First-principles data

bare Si0.5Ge0.5(100), with buckled dimers (p(2×2)), etch step CCl4(g) → CCl2 (near the surface, with no covalent bond to it) + Cl (on 1 Ge) + Cl (on 1 Si) (CCl4 breaking its C-Cl bond), simulation cell of 1.22 nm² by HSE06-D3(BJ)//r²SCAN+rVV10 (remark: not checked against measurements; one random arrangement of the alloy) => E<sub>ads</sub> of the reactant (negative if bound) -0.38 eV, reaction energy ΔE<sub>r</sub> (product relative to isolated reactants) -1.73 eV
α-cristobalite SiO2(101) with 2.4 OSiMe3 and 2.4 OH per nm², band of the rock of CH3 bonded to Si (mixed with the antisymmetric Si-C stretch of CH3 bonded to Si; motion of the slab's own bonds; the 3rd highest in wavenumber of 3 such; 12 modes per cell), 1.6 nm² cell by DFT (PBEsol) (remark: such values missed their lab check in r2SCAN+rVV10; one of several forms of this termination; less sure, as it couples to atoms that were held) => intensity-weighted harmonic frequency ΣI_iω_i/ΣI_i 662 1/cm